With GGA-PBEsol, we obtain for a neutral magnesium vacancy (10-fold site) in Mg4Au2In (space group R-3m, no. 166) (cell size N_atoms = 28) a N(E) within ~0.4 eV of EF of 0.335 states/eV per atom.

Calculations on HfCuSn (space group P63mc, no. 186) with GGA-PBEsol yield a N(E) within ~0.4 eV of EF of 0.364 states/eV per atom.

Calculations on a platinum-for-scandium substitution in wolframite-type scandium tantalate (25% Pt-doped) with r²SCAN+D3(BJ)-ATM yield a cell spin magnetic moment of 1 μB and a largest on-site spin moment of 0.564 μB.

Calculations on an ultrathin sheet of NbGeTe4 with rMS-RPBEl yield a work function φ of 4.29 eV.

With r²SCAN, we obtain for the (010) face of Y6Bi3TeSe2 (space group C2/m, no. 12) (6.4 Å slab) a N(E) within ~0.2 eV of EF of 0.393 states/eV per atom.

With HSE06, we obtain for an antimony-for-zinc substitution in CdZnSeTe (space group I212121, no. 24) (substitution level 1/8) a substitutional energy of 3.25 eV.

Calculations on an indium-for-magnesium substitution in MgPtCu4 (space group F-43m, no. 216) (substitution level 1/4) with TM (remark: doubtful: the cell isn't fully relaxed) yield a substitutional energy of 0.34 eV.

With r²SCAN, we obtain for a neutral P vacancy (next to 1 Ga and 3 In) in In2GaAlP4 (space group Pc) (32-atom cell) an average outward displacement of the defect's nearest neighbors of -0.259 Å and a max. displacement of host atoms of 0.431 Å.

With MACE-MPA-0 (machine-learned potential), we obtain for MgLa2Y (space group C2/m, no. 12) an elastic constant C44 of 31.32 GPa, a νH of 0.236, a polycrystalline longitudinal sound velocity of 3.479 km s⁻¹, a polycrystalline transverse sound velocity of 2.044 km s⁻¹ and a Debye temperature from elastic constants of 211.4 K.

With GGA-PBEsol, we obtain for the (100) face of BeHgZn3Te5 (space group Imm2, no. 44) (6.4 Å slab) an EA of 3.95 eV.

Calculations on the (101) face of Sc5ZrIn4 (space group P4/mmm, no. 123) (9.7 Å slab) with r²SCAN yield a work function φ of 3.52 eV.

Calculations on a fluorine-for-oxygen substitution in MnPbTeO6 (space group P312, no. 149) (5.56% F-doped) with HISS (remark: not the ground state) yield a calculated largest Eg near the Fermi energy of 2.920 eV, a calculated energy of the lowest unoccupied state relative to the highest occupied state of 2.920 eV, a cell spin magnetic moment of 10 μB and a largest on-site spin moment of 3.500 μB.